At the DFT-PBEsol level, Si$_2$N$_2$O (Cmc2$_1$) (+2.4% [100] uniaxial strain, lateral dimensions fixed) shows a computed energy gap of 4.93 eV.

At the DFT-PBE level, GePbCSn (Pmm2) shows an average volume per atom of 24.2 Å³/atom.

According to DFT-PBEsol, Al$_2$YLaS$_6$ (R32) (+2.4% biaxial strain parallel to (0001), zero out-of-plane strain) has an E(ε) − E(0) of 15.06 meV/atom and an average in-plane stress (σ$_{xx}$ + σ$_{yy}$)/2 (tensile > 0) of 5.020 GPa.

At the DFT-PBEsol level, beta-Ge3N4 (P63/m) (started as P63/m) shows an average volume per atom of 12.4 Å³/atom.

At the HSEsol level, Ge$_2$Sc$_2$Te$_5$ (P$\bar{3}$m1) (uniaxial strain ε = +2% along [1$\bar{1}$00]) shows a computed energy gap of 1.04 eV.

At the DFT-PBEsol level, hexagonal WO$_3$ (P6/mmm) shows a G$_H$ of 116.7 GPa, an isotropic Young's modulus in the Voigt–Reuss–Hill (VRH) scheme of 289.7 GPa, a second-order elastic constant C$_{11}$ of 390.1 GPa, a second-order elastic constant C$_{12}$ of 92.38 GPa and a second-order elastic constant C$_{13}$ of 32.11 GPa.

At the DFT-PBE level, FeCoB (Fmmm) (+4.5% shear strain between [010] and [100]) shows a DOS near E$_F$ (about ±0.2 eV) of 0.708 states/eV per atom, an electron spin polarization in an energy window around E$_F$ of -24.50 % and a largest atomic spin magnetic moment of 1.971 Bohr magnetons.

According to PET-OMAD-S (machine-learned potential), CdAs (P6$_3$/mmc) has a G$_H$ of 12.69 GPa, an isotropic Young's modulus in the Voigt–Reuss–Hill (VRH) scheme of 35.86 GPa and an energy per atom referenced to the Pbca structure of 207.7 meV/atom.

At the DFT-PBEsol level, Al$_4$NiPt$_3$ (R3) (+2.4% biaxial strain parallel to (0001), zero out-of-plane strain) (remark: doubtful) shows a DOS near E$_F$ (about ±0.2 eV) of 0.212 states/eV per atom.

At the DFT-PBE level, ZrSc$_2$SiO$_7$ (Cmc2$_1$) shows an average volume per atom of 11.5 Å³/atom.

According to PBE+D3(BJ), MoWTe$_4$ (Pmn2$_1$) (+0.5% biaxial strain parallel to (001)) has a cell parameter a of 3.502 angstrom, a unit-cell edge length b of 6.327 angstrom, a unit-cell parameter c of 13.31 angstrom, a density ρ of 8.898 g/cm³, a ⟨d$_{NN}$⟩ of 2.738 angstrom and a shortest Mo–neighbor distance in the first coordination shell of 2.714 angstrom.

At the DFT (LDA) level, a nanosheet of SnHfSe$_2$Te$_2$ (lattice parameters set to HfTiSe$_2$Te$_2$ values) shows a DOS near E$_F$ (about ±0.2 eV) of 0.266 states/eV per atom.

According to PET-MAD-S 1.6 (machine-learned potential), AlIn$_2$NAs$_2$ (Imm2) has an average volume per atom of 21.3 Å³/atom.

According to DFT-PBE, ZrAlPbLaO$_6$ (F$\bar{4}$3m) has an effective mass of electrons of 0.88 m_0.

According to DFT-PBEsol, B3SbP4 (P-4m2) has an average volume per atom of 14.7 Å³/atom.

At the DFT-PBE level, Na2LiAg2F5 (Imm2) (at 9 GPa) shows an average volume per atom of 11.8 Å³/atom.